First-principles data

Crystal	Case	Functional	Remark	Tensile (+) or compressive (−) surface stress along the cell's 4.40 Å axis [N/m]	Diagonal component of the surface stress tensor perpendicular to the 4.40 Å lattice vector (tension taken as positive) [N/m]	Magnitude of the surface shear stress along the 4.40 Å cell edge [N/m]
unsupported (001) slab of rutile GeO₂ (space group P42/mnm) containing 7 cation layers	clean slab	r2SCAN+rVV10	not checked against measurements	4.80	4.81	6.79